First-principles data

HSE06 on r2SCAN geometries gives a Ga atom (with a share of the trapped electrons; neighbours O at 1.90, 1.91 and 2.06 Å; nearest metal Zn at 2.50 Å; 1.68 Å from the defect) at an O vacancy (charge 0; the missing O was bonded to 2 Ga and 1 Zn; nearest metals Zn at 1.4 Å, Ga at 1.7 Å, Ga at 2.8 Å, Ga at 3.6 Å and In at 3.7 Å) in amorphous InGaZnO4 with a low mass density of 5.24 g cm⁻³ (remark: such values missed their lab check; a learned potential made the glass) a quadrupole coupling C_Q of ⁷¹Ga of -32.4 MHz and a field-gradient asymmetry η of 0.58.